Task: estimate the r2SCAN+rVV10 result for free-standing GeO2(100) (α-PbO2-type parent phase, Pbcn, No. 60, thickness of 6 cation layers) (H2O adsorbed on both surfaces at 1 per 25 Å² each, indexed to lattice parameters 4.3, 5.3 and 4.8 Å) (remark: not checked against measurements).
Answer: energy with respect to bulk rutile (P42/mnm) and gas-phase H2O at 0 K 283.3 meV per cation and bulk transformation energy from rutile (P42/mnm) to the polymorph from which the slab was cut 99.7 meV per cation